DFT results

- CoZn (P4/mmm): r²SCAN cell volume per atom 12.1 Å3/atom
- Ca3YAlSb4 (Pnma), no spin: r²SCAN cell volume per atom 30.3 Å3/atom
- Mn2Au2O5 (P-1, No. 2): r2SCAN+U mass density 8.72 g/cm^3, decomposition energy (negative if stable) 26 meV/atom
- Ba2Mn3Sb2O2 (I4/mmm, No. 139): PBEsol+DMFT at 600 K with a fixed double counting relative DMFT spectral weight of the magnetic ions at the poorer gap edge (taken as 0 for no gap or a gap set by a wide band) 0.00 %, DMFT average long-lived local moment per Mn atom 4.14 μB